Ni2PdSn (space group F-43m); GGA-PBE; theoretical density 9.869 g/cm³; ⟨d_NN⟩ 2.655 angstrom; lattice parameter a 6.132 angstrom; avg. NN distance at the Pd site (8 neighbors) 2.655 angstrom
IrNbO8V2 (space group Cmmm); GGA-PBEsol; theoretical density 6.878 g/cm³; ⟨d_NN⟩ 1.921 angstrom; lattice parameter a 6.575 angstrom; cell parameter along the b axis 6.675 angstrom; c 5.666 angstrom; avg. NN distance at the Ir site (6 neighbors) 2.011 angstrom